First-principles data

* Zn2SnGeO6 in C2/m: PBEsol (remark: doubtful) hole effective mass (harmonic mean over directions) 1.436 m0
* B20 RhSi in P213: LDA frequency of the lowest Γ-point optical mode (negative values denote imaginary frequencies) 117.1 cm⁻¹